Computed values

crystal & system & theory & remark & shortest distance from the molecule's H to an inhibitor's O [Å] & height of the precursor's Ru above the undisturbed layer's top heavy atom [Å] & net Bader charge of the adsorbed molecule [e] \\
\hline
OH-terminated a-MoO3 (4.1 OH/nm²) as a model for molybdenum native oxide & bis(ethylcyclopentadienyl)ruthenium adsorbed on a full inhibitor layer of acetic acid (bound by AcOH + OH* → C2H3O2* + H2O; 4.1 per nm²), 1.46 nm² of surface per supercell & r²SCAN+rVV10 & a structure isn't fully relaxed; its electronic state is in doubt; one patch of a glass that a learned potential made; the reference layer relaxed to a lower form & 2.56 & 1.6 & 0.11 \\
bare Ru(0001) surface & bis(ethylcyclopentadienyl)ruthenium adsorbed on a full inhibitor layer of phenol (bound by phenol → C6H5O* + ½ H2; 2.5 per nm²), 1.57 nm² of surface per supercell & r²SCAN+rVV10 & - & 2.24 & 3.8 & 0.00 \\